First-principles data

crystal	symmetry	case	functional	remark	result
bond scission in AlH(CH<sub>3</sub>)<sub>2</sub>* yielding Al(CH<sub>3</sub>)<sub>2</sub>* + H* on Al-terminated Al<sub>3</sub>Ta(110) after adsorption of an additional 17.2 Al atoms nm⁻²	-	surface cell area 1.4 nm²	r2SCAN+rVV10//rev-vdW-DF2	the same calculation in rev-vdW-DF2 missed its lab check on clean surfaces' barriers	forward barrier E<sub>a</sub>,fwd, referenced to the adsorbed reactant 0.49 eV; reverse activation barrier from the separately adsorbed products 0.61 eV; saddle-point energy with respect to the gaseous reactant -0.76 eV; change in transition-state energy from the clean surface, with both energies relative to the gas 0.65 eV
β-Ga<sub>2</sub>O<sub>3</sub>	C2/m	(Va<sub>Ga</sub> + H<sub>i</sub>) complex, 4-coordinate Ga site, mean Ga–O bond length 1.84 Å, spin-only moments 1 μB (charge -1) and 0 μB (charge -2), charge -1 in a higher-lying local minimum	HISS	this method missed its lab check	(-2/-1) level relative to the valence band maximum 2.16 eV; (-2/-1) level's depth below the conduction band minimum 3.23 eV
interstitial Mn in p-OSG (SiCOH), CH3/Si = 2/3	-	q = +2, midgap Fermi level, mean over the most stable site in each supercell	r2SCAN+rVV10 on r2SCAN geometries	not checked against measurements; the glass is a bond-switching model	solution energy with bulk manganese as the reference state 2.75 eV; E<sub>sol</sub> vs. isolated Mn atom -0.71 eV
substitutional Mo on Ru sites at the RuAl(110)/3C-SiC(111) interface (Si-terminated SiC)	-	optimal segregation site, A = 1.64 nm² per solute, coincidence lattice of 13:20 surface meshes, azimuthal rotation 16.1°, SiC strained by 0.8% and -1.3%	DFT-r2SCAN	an idealized interface, with no sites tried inside the SiC; the host has moments that may be an artifact	d<sub>min</sub>(Mo-C) at the Mo solute 2.40 Å; d<sub>min</sub>(Mo-Si) at the Mo solute 2.54 Å; d<sub>min</sub>(Mo-Al) at the Mo solute 2.64 Å; d<sub>min</sub>(Mo-Ru) at the Mo solute 2.85 Å; Bader charge of the Mo solute -0.30 e; Hirshfeld magnetic moment of the Mo solute 0.32 μB